Task: estimate the r2SCAN+rVV10 result for SrLaAgTeSe2 (Cmcm).
Answer: VB1–VB2 splitting 0.04 eV

Q: What does DFT-r2SCAN give for Zr6O (P-31m)?
A: The formation enthalpy is -0.86 eV atom⁻¹.

Q: What does DFT-r2SCAN give for rhombohedral NaLi3BaB6O12 (R-3)?
A: The mh* (ab plane) is 4.6 m_e.

Q: What does DFT-r2SCAN give for Sr2AgZn3 (Cm)?
A: The NN Zn–Zn separation is 2.70 Å, the Ag–Zn nearest-neighbor distance is 2.77 Å, the Sr–Zn nearest-neighbor distance is 3.22 Å and the Sr–Ag nearest-neighbor distance is 3.24 Å.

Q: What does DFT-r2SCAN give for tetragonal Ca2In8Bi (P4/mmm)?
A: The Bi 6p electron count per atom (filled states) is 3.0 and the barycentre of the filled part of the Bi 6p band referenced to the Fermi energy is -2.96 eV.

Task: estimate the DFT-r2SCAN result for tetragonal Y5GeSe4 (I4/m).
Answer: Y 4d electron count per atom (filled states) 2.1, Ge 4s electron count per atom (filled states) 1.3, barycentre of the filled part of the Ge 4s band referenced to the Fermi energy -8.85 eV, Ge 4p electron count per atom (filled states) 3.3, barycentre of the filled part of the Ge 4p band referenced to the Fermi energy -2.31 eV and Se 4p electron count per atom (filled states) 4.6

Task: estimate the DFT-r2SCAN result for rhombohedral Mn4Co8Ga3Ge (R-3m).
Answer: Ga 4p electron count per atom (filled states) 2.7, barycentre of the filled part of the Ga 4p band referenced to the Fermi energy -3.71 eV, Ge 4s electron count per atom (filled states) 1.4, barycentre of the filled part of the Ge 4s band referenced to the Fermi energy -9.92 eV, Ge 4p electron count per atom (filled states) 3.2 and barycentre of the filled part of the Ge 4p band referenced to the Fermi energy -4.51 eV

Q: What does DFT-r2SCAN give for orthorhombic Mg5TaIr6 (Immm)?
A: The optical reflectivity R at 450 nm is 48 %, the optical reflectivity R at 550 nm is 55 %, the optical reflectivity R at 633 nm is 54 % and the optical reflectivity R at 650 nm is 54 %.

Task: estimate the DFT-HSE06 result for monoclinic HoSbO4 (P2_1/c) (remark: 4f levels left out).
Answer: calculated band gap 4.31 eV

Task: estimate the DFT-r2SCAN result for rhombohedral Mg6In12Ga (R-3).
Answer: mean net atomic charge of Mg from Bader analysis 1.43 e, mean net atomic charge of In from Bader analysis -0.59 e and mean net atomic charge of Ga from Bader analysis -1.47 e

Task: estimate the r2SCAN+rVV10 result for orthorhombic La5C2Br9 (Pnma).
Answer: electron effective mass along the a axis 4.0 m_e, me* along c 7.5 m_e and electron effective mass along the b axis 17 m_e

Task: estimate the r2SCAN shifted to the HSE06 gap result for tetragonal RaGd2PtO5 (P4/mbm).
Answer: n(0) 2.22, high-frequency relative permittivity 4.94, RI at 589 nm 2.28, birefringence in the long-wavelength limit 0.047, birefringence Δn at 589 nm 0.058 and constringence 28

Q: What does DFT-r2SCAN give for monoclinic Sr2Mg3Cu2 (C2/m)?
A: The stiffness coefficient c11 is 48.4 GPa, the stiffness coefficient c12 is 25.9 GPa, the stiffness coefficient c13 is 18.3 GPa, the stiffness coefficient c22 is 57.1 GPa, the stiffness coefficient c23 is 32.8 GPa and the stiffness coefficient c33 is 57.0 GPa.

Q: What does DFT-r2SCAN give for Pt8Te (I4/mmm)?
A: The N(EF) with SOC is 0.98 per eV per atom.

Q: What does DFT-r2SCAN give for tetragonal Zr2AuGa2 (P4/mbm)?
A: The volume-normalized absorption cross section of a small nanosphere in water (400–700 nm) is 12 μm²/μm³ and the volume-normalized absorption cross section of a small nanosphere in water (700–1350 nm) is 4.6 μm²/μm³.

Task: estimate the DFT-r2SCAN result for Ba2Pd3Sn4Bi (P-4m2).
Answer: volume per atom 26.4 Å^3/atom

Q: What does DFT-r2SCAN give for orthorhombic Zr3Ni2Zn9 (Immm)?
A: The D(EF) is 0.54 per eV per atom.

Task: estimate the DFT-r2SCAN result for trigonal Ba3Ge6O12N2 (P-3).
Answer: stiffness coefficient c11 133 GPa, stiffness coefficient c12 55.4 GPa, stiffness coefficient c13 35.4 GPa, stiffness coefficient c33 94.7 GPa, stiffness coefficient c44 29.4 GPa and stiffness coefficient c14 12.2 GPa

Q: What does DFT-r2SCAN give for monoclinic TlBa2RuO6 (C2/m)?
A: The size of the spin moment per ruthenium atom with spin-orbit interaction included is 1.57 Bohr magnetons.

Task: estimate the r2SCAN+U result for trigonal NaMnNpBr6 (P-31c).
Answer: magnetic moment 0.00 μB/atom

Q: What does DFT-r2SCAN give for TiNb5Sn2 (P-4m2)?
A: The N_3d(EF) of Ti in states/(eV·Ti atom) is 1.52, the N_4d(EF) of Nb in states/(eV·Nb atom) is 1.46, the N_5s(EF) of Sn in states/(eV·Sn atom) is 0.035 and the N_5p(EF) of Sn in states/(eV·Sn atom) is 0.32.

Q: What does DFT-r2SCAN give for tetragonal Ce2Re3Si5 (P4/mnc)?
A: The N(EF) with SOC is 0.74 per eV per atom.

Task: estimate the r2SCAN+rVV10 result for triclinic C5H6Br2S5 (P-1).
Answer: VB1–VB2 splitting 0.22 eV

Task: estimate the DFT-r2SCAN result for tetragonal Cu5Ag4 (I4/mmm).
Answer: Re εr at 633 nm wavelength -14 and optical dielectric constant (imaginary part, 633 nm) 5.5

Task: estimate the DFT-r2SCAN result for tetragonal MgAgIn2 (I4/mmm).
Answer: formation enthalpy -0.10 eV atom⁻¹

Task: estimate the r2SCAN+U result for trigonal Cs3BaMn2F9 (P-3m1).
Answer: formation energy relative to the convex hull 33 meV/atom and calculated density 4.81 g/cm^3

Q: What does DFT-r2SCAN give for CaZn2Ga2 (I4/mmm)?
A: The reflectance trough wavelength is 670 nm and the minimum reflectance of the dip is 44 %.

Task: estimate the DFT-r2SCAN result for orthorhombic ThPa2Fe (Cmcm).
Answer: mean net atomic charge of Th from Bader analysis 0.74 e, mean net atomic charge of Pa from Bader analysis 0.22 e and mean net atomic charge of Fe from Bader analysis -1.18 e

Q: What does DFT-r2SCAN give for rhombohedral LaPt4CuGa2 (R-3m)?
A: The L* is 81, the CIELAB a* (+ red, − green) is 2, the b* is 7 and the C*ab is 8.

Task: estimate the DFT-r2SCAN result for Y2IrAgAl4 (Amm2).
Answer: width of the hyperbolic region 0.00 eV and mean interband ε″ (800–2500 nm) 26

Task: estimate the r2SCAN+rVV10 result for trigonal Pb2TeBr2 (P-3m1).
Answer: Pb–Br nearest-neighbor distance 3.05 Å and Pb–Te nearest-neighbor distance 3.25 Å

Task: estimate the r2SCAN shifted to the HSE06 gap with spin–orbit coupling result for rhombohedral LiAuI2 (R-3m).
Answer: energy at which direct absorption first reaches 1 per micrometre 3.64 eV, calculated offset of the absorption onset above the band gap 0.80 eV, energy at which direct absorption first reaches 10 per micrometre 4.34 eV, linear absorption coefficient (direct transitions, 589 nm) 0.00 per μm and ideal solar cell efficiency for a 0.5 μm thick absorber with direct absorption only 1.1 %